First-principles data

Calculations on Rh substituting for Zr in monoclinic zirconium oxide (space group P2$_{1}$/c, no. 14) (charge 0, spin 1/2, about C1 symmetry, nucleus: Rh with 6 O at 1.90 to 2.21 Å, part of the defect and with the most spin) with HSE06 (remark: transition-metal guests' couplings missed their lab check; the orbital term is left out, and may be large) yield an isotropic ¹⁰³Rh hyperfine coupling a of 42.6 MHz and an anisotropic ¹⁰³Rh hyperfine constant b (A∥ = a + 2b) of 23.9 MHz.

Calculations on Rh on Mg's site in MgO (space group Fm-3m) (charge 0, spin 1/2, about D4h symmetry, nucleus: Rh with 6 O at 2.12 to 2.28 Å, part of the defect and with the most spin) with HSE06 (remark: transition-metal guests' couplings missed their lab check; the orbital term is left out, and may be large) yield an isotropic ¹⁰³Rh hyperfine coupling a of 48.1 MHz and an anisotropic ¹⁰³Rh hyperfine constant b (A∥ = a + 2b) of -26.2 MHz.

Calculations on Rh substituting for Ga in β-gallia (charge +1, spin 1/2, on the Ga site with 6 O at a mean 2.00 Å, about Cs symmetry, nucleus: Rh with 6 O at 1.93 to 2.03 Å, part of the defect and with the most spin) with PBEsol on HSE06 geometries (remark: transition-metal guests' couplings missed their lab check; the orbital term is left out, and may be large) yield an isotropic ¹⁰³Rh hyperfine coupling a of 22.3 MHz and an anisotropic ¹⁰³Rh hyperfine constant b (A∥ = a + 2b) of 19.4 MHz.